Computed values

compound  space group  case  method  remark  result
an N vacancy near the interface of SiO2 on GaN(1-100)  -  1.7 Å into the GaN from interface 1, at a site bonded to 4 Ga  HSE06  one site in one model; the defect moves or rebonds away from this site; its rebonding leaves an atom further out short of a bond; this method missed its lab check; includes rebonding  vertical trap level above E_V of GaN, charge state +2 → +1 1.64 eV; reorganization energy in the final charge state, q = +2 → +1 1.44 eV; mass-weighted distortion ΔQ (+2/+1) 6.5 amu^½ Å
gas-phase dissociative ionization e⁻ + Y(tBu)Cl2 → Y(tBu)Cl + Cl⁺ + 2 e⁻  -  -  CCSD(T)//ωB97X-D3(BJ)  not checked against measurements  0 K thermochemical threshold energy 18.30 eV
vacancy on the Ga site near the interface of Al2O3 and GaN (0001)  -  0.8 Å into the GaN from interface 1, the Ga face, (0001), of GaN against Al2O3  HSE06  one site in one model; includes a wider rearrangement of the stack; this method missed its lab check  (-2/-3) charge transition level above the VBM of GaN 2.18 eV
Si(NH2)2(OH)-NH2 + N(CH3)4⁺/OH⁻ reaction in water (Si–N cleavage, silicon nitride cluster model)  -  3 further explicit waters, etchant at 1 mol/L, its parts already together, associative path  B3LYP-D4/C-PCM  this method missed its lab check; ωB97M-V's Si-N barriers are far below those from measured etch rates  ΔG at 25 °C from the lower to the upper of the two points defining the ωB97M-V barrier 68.3 kJ/mol
Rh_i in amorphous GeSe2  -  charge +3, mean over cells' lowest sites  r²SCAN  this method missed its lab check; a learned potential made the glass; the guest binds to a flaw of the glass in some cells  nearest-neighbour distance from Rh 2.35 Å
surface reaction CH3OH(ads) → CH2OH(ads) + H(ads) on Mo(110) precovered with 2.3 ethylcyclopentadienyl groups per nm²  -  1.75 nm² cell  r2SCAN+rVV10//rev-vdW-DF2  the same calculation in rev-vdW-DF2 missed its lab check on clean surfaces' barriers  forward activation barrier from the adsorbed reactant 0.78 eV; reverse activation barrier from the separately adsorbed products 1.63 eV
NH2/NH-terminated β-Si3N4(10-10) (4.5 NH2 nm⁻², 4.5 NH nm⁻²)  -  band of the rock of CH3 bonded to N (mixed with the antisymmetric N-C stretch of CH3 bonded to N; the 3rd highest in wavenumber of 3 such; 6 modes per cell) at the reacting site after the step N-H* + Hf(NMe2)4 → N-Hf(NMe2)3* + HNMe2, 1.3 nm² cell  r2SCAN+rVV10  such values missed their lab check in r2SCAN+rVV10; the product may have lower forms  harmonic freq. (intensity-weighted avg.) 1078 cm^-1; harmonic frequency with H replaced by D 830 cm^-1
ZB ZnO containing 8.33% manganese (cation basis)  -  stress-free, one quasi-random Zn44Mn4O48 cell  r²SCAN  not checked against measurements; a structure has almost no gap, so the k-mesh may be too coarse  relative energy with respect to the wurtzite phase 17.3 meV per formula unit
zirconium  No. 194  Mo substituting for Zr at the I2 intrinsic stacking fault on (0001)  r²SCAN  this method missed its lab check; a lower structure may be missing  Δγ per 1% of sites (dilute random solution estimate) -11.1 mJ/m²
TS2 structure for aqueous-phase Ga–N scission of GaCl2(H2O)-NHGa(OH)2(H2O) (a molecular model of GaN) by the HF2⁻ anion  -  3 further explicit waters, etchant at 1 mol/L, a path on which the metal first binds the new group; at this point: Ga-F forms and 2 H transfers  ωB97M-V/SMD//B3LYP-D4  -  Wiberg bond index of the Ga–N bond to the leaving group 0.56; IAO-derived charge of the gallium center 1.06 e; IAO charge on the leaving N -0.94 e; Ga-F Wiberg bond order (forming bond) 0.12
diamond-cubic germanium  No. 227  V_Ge–Sb_Ge center, at the measured lattice, charge -1, spin 1, about C3v symmetry, nucleus: Ge with 4 Ge at 2.45 to 2.46 Å, 4.24 Å from the atom with the most spin, mean of 3 alike  r2SCAN on HSE06 geometries  the ground state is unsure; probably depends on the cell's size; the isotropic part lacks core polarization  ⁷³Ge Fermi contact hyperfine interaction -2.43 MHz; anisotropic ⁷³Ge hyperfine coupling constant b (A∥ = a + 2b) -0.71 MHz
Ga-N bond breaking by HF(aq) in GaN modeled as a Ga(OH)F(H2O)-NHGa(OH)2(H2O) cluster  -  3 further explicit waters, etchant at 1 mol/L, a path on which the metal first binds the new group  r2SCAN-D4/SMD//B3LYP-D4  this method missed its lab check; the metal has fewer neighbors than in many solids, so may react far more easily than its film; the metal may hold too few waters; ωB97M-V's barriers on metals are below measured ones; forms with a further bridge, which can be much lower, were left out  Gibbs free energy of activation ΔG‡ at 25 °C for the greatest climb from the reactants or any previously reached minimum 66.1 kJ/mol; log10 of the per-bond transition state theory rate in s⁻¹ at 25 °C in 1 M etchant 1.2
monoclinic zirconia  -  Cd_Zr defect, charge -1, spin 1/2, about C1 symmetry  PBEsol on HSE06 geometries  this charge is never the stable one  summed spin population Σρ(Cd) 0.03 electrons; summed spin population Σρ(O) 0.99 electrons; summed spin population Σρ(Zr) -0.02 electrons
4H-SiC substrate with its polar faces covered by nitrided SiO2  -  Si atom (bonded to 3 C at 1.87 to 1.90 Å; 3.2 Å from the defect's centre; 0.8 Å into the 4H-SiC from the interface at the Si face (0001) of 4H-SiC) at an O vacancy with added H (charge 0; spin moment 1 μB; 1.6 Å into the amorphous SiO2 from the interface at the Si face (0001) of 4H-SiC) in a stack  HSE06  one small model of the interface; a lower structure may be missing  IAO-derived net atomic charge q(Si) in the ground state 0.75 e
initially bare In0.5Ga0.5As(110), after adsorbing 11.0 Cl per nm²  -  1.46 nm² cell  r2SCAN+rVV10  a rebuilt layer, which a real surface needn't reach; the alloy is an ordered stand-in  mean net atomic charge (Bader) before modification, surface As that gains 1 added Cl neighbors -0.66 e; mean net atomic charge (Bader) after modification, surface As with 1 added Cl neighbors 0.60 e
missing oxygen atom in amorphous In-Ga-Zn oxide with In, Ga and Zn in the atomic ratio 1:1:4  -  156-atom sample no. 4  HISS  a learned potential made the glass; not checked against measurements; corrected for the glass's own relaxation  +2/0 transition level depth below the conduction band edge, from the global-minimum site of each charge state 0.39 eV
amorphous InGaZnO_x (In/Ga/Zn molar ratio 2/3/1)  -  O atom (bonded to 3 Ga; 2.84 Å from the defect) at an O vacancy holding one H (charge -1; as H on metal; the missing O was bonded to 2 In and 2 Ga; nearest metals In at 1.6 Å, In at 2.1 Å, Ga at 2.2 Å, Ga at 2.3 Å and Zn at 3.4 Å)  HSE06 on r2SCAN geometries  such values missed their lab check; a learned potential made the glass; metals trap two of the electrons, and in HSE06 such forms are almost never as stable as charge +1  nuclear quadrupole coupling constant C_Q of ¹⁷O 5.89 MHz
hydroxylated bixbyite In2O3(111) surface with a bridging OH density of 3.4 nm⁻²  -  reaction O-InMe2* → O-In(CH2)* + CH4 (hydrogen transfer between ligands; following O-H* + InMe3 → O-InMe2* + CH4; the grafted In is bonded to one O and one OH of the surface), 1.78 nm² cell  r2SCAN+rVV10  not checked against measurements; charge probably enters the slab's conduction band, so it's sensitive to the k-mesh and method  energy needed to release the adsorbed product into the gas phase 0.17 eV
non-crystalline In-Ga oxide of metal composition In:Ga = 2:1  -  H atom (of a hydroxyl; nearest O at 0.968 and 2.08 Å; its O has In at 2.15 Å (which has 5 O), In at 2.38 Å (4 O)) at interstitial H (charge -1; as a hydroxyl; nearest metals In at 2.8 Å, In at 2.8 Å, In at 3.0 Å, In at 3.0 Å and In at 3.2 Å)  LAK on r2SCAN geometries  such values missed their lab check, which had only other elements; a learned potential made the glass; metals trap two of the electrons, and in HSE06 such forms are almost never as stable as charge +1; includes a lasting rearrangement of the glass  nuclear quadrupole coupling constant C_Q of ²H 0.293 MHz; η_Q 0.07
aniline adsorbed on α-cristobalite SiO2(101) with 4.9 OCH3 per nm²  -  coverage 0.61 per nm², intact  rev-vdW-DF2//r2SCAN+rVV10  not checked against measurements; at best metastable, as a reacted form is lower in r2SCAN+rVV10  E_slab+ads − E_slab − E_ads,free -0.57 eV
Ni(CH2CHCH2)2 adsorbed on Ni/Si-terminated NiSi(111) precovered with 7.8 Ni per nm²  -  1.16 nm² cell  optB88-vdW//rev-vdW-DF2  the same calculation in rev-vdW-DF2 missed its lab check on clean surfaces; an adsorbed state may be short-lived  chemisorption or physisorption energy (negative if bound) -3.84 eV
wurtzite GaN  P63mc  Fe on Ga's site next to P on N's site, charge -1, Cs symmetry, local vibrational mode: the highest of 3, mainly a stretch of Ga-P, in a phonon gap  PBEsol at r2SCAN's lattice  its lab check passed, but had no case like this  harmonic frequency 460 cm^-1
a shorted capacitor of tetragonal (P4mm) PbZr0.5Ti0.5O3 (001) between Au(001) electrodes  -  16 cation planes thick, ending in (Zr,Ti)O2 below and PbO above, ordered alloy, fcc Au strained to fit the film, abrupt single-domain model, polarized away from the top interface, planes counted from the interface that the polarization points away from  r2SCAN+rVV10  not checked against measurements  layer-averaged cation Bader charge (cation layer 1) 1.41 e; layer-averaged cation Bader charge (cation layer 2) 2.46 e; layer-averaged cation Bader charge (cation layer 3) 1.41 e; layer-averaged cation Bader charge (cation layer 4) 2.47 e; layer-averaged cation Bader charge (cation layer 5) 1.41 e; layer-averaged cation Bader charge (cation layer 6) 2.47 e
the reactant complex of the gas-phase ligand exchange WH2Br3 + AlH3 → WH3Br2 + AlH2Br  -  doublet  ωB97X-D3(BJ)  -  aluminum–bromine distance for the bond that the reaction forms 3.47 Å; Mayer bond order of the Al–Br bond formed in the reaction 0.00
aqueous-phase HF2⁻ + Ge(OGeH3)3-GeH3 step cleaving the Ge-Ge bond (cluster representation of germanium with native oxide)  -  3 further explicit waters, etchant at 1 mol/L, associative path  r2SCAN-D4/SMD//B3LYP-D4  this method missed its lab check; rough, as its top isn't a saddle; ωB97M-V's barriers for Ge and SiGe are far above those from measured etch rates  Gibbs free energy of activation ΔG‡ at 25 °C for the greatest climb from the reactants or any previously reached minimum 139.3 kJ/mol; log10 of the per-bond transition state theory rate in s⁻¹ at 25 °C in 1 M etchant -11.6
non-crystalline In-Zn oxide of metal composition In:Zn = 1:3  -  O atom (bonded to 2 In and 2 Zn at 1.92 to 2.10 Å), defect-free, quenched sample 5  r²SCAN  such values missed their lab check; a learned potential made the glass  nuclear quadrupole coupling constant C_Q of ¹⁷O 1.97 MHz; η_Q 0.52
GaSb  F-43m  interstitial F at the Sb core of the 30° Shockley partial, Burgers vector 1/6⟨112⟩, line along ⟨110⟩, glide plane (111), core structure: glide set, with its core atoms paired along the line, one defect per 17.3 Å of line  HSE06 on r2SCAN geometries  the same calculation in r2SCAN missed its lab check in Si; includes the potential of a charged line, which depends on the cell; an electronic state is unsure  segregation energy to the dislocation for charge state -1, sign chosen so that positive means attraction 0.84 eV
rhodium  No. 225  brittle cleavage along a (111) sheet of Bi solutes occupying Rh lattice sites, 4.0 Bi per nm² or 1 per 4 primitive cells of the plane, neutral cell, cut between atomic planes 2.19 Å apart, with Bi on the relaxed surface after cleaving  r²SCAN  -  Bi Bader charge 0.50 e; closest Bi-Rh contact 2.797 Å; Bi height above the topmost host atom 0.78 Å
Sr and Ti co-doped wurtzite GaN (25% and 25% of cation sites, respectively)  -  stress-free, one quasi-random Ga24Sr12Ti12N48 cell  r2SCAN+rVV10  not checked against measurements  kt2 (electromechanical coupling) 4.8 %
hydrolysis of the Si-Si bond in SiH2(SiH3)-SiH3 (a cluster model of silicon) in aqueous solution  -  6 further explicit waters, in pure water, direct path with no adduct  ωB97M-V/SMD//B3LYP-D4  this method missed its lab check  ΔE_elec of the reactant complex vs. separated reactants -20.0 kJ/mol; electronic energy of the first transition state relative to the separated reactants (Si-O forms, Si-Si breaks and 2 H transfers) 78.9 kJ/mol; electronic energy of intermediate IM (target bond cleaved, entering group bonded to the central atom) measured from the separated-reactant limit 72.1 kJ/mol; ΔE(TS2, H transfer) relative to separated reactants 77.5 kJ/mol; ΔE_elec of the product complex vs. separated reactants -78.8 kJ/mol
single layer of SnS-type SnTe  -  at -1% biaxial strain, in a form that is relaxed from a start with the two planes slid opposite ways, and the metals close together between the chalcogens, on the polar form's lattice  r²SCAN  not checked against measurements  relative energy E_rel with the polar configuration as reference 125.22 meV per 4-atom cell
gas-phase dissociative electron attachment e⁻ + MgPhCl → MgCl + Ph⁻  -  -  CCSD(T)//ωB97X-D3(BJ)  not checked against measurements  0 K thermochemical threshold energy 2.05 eV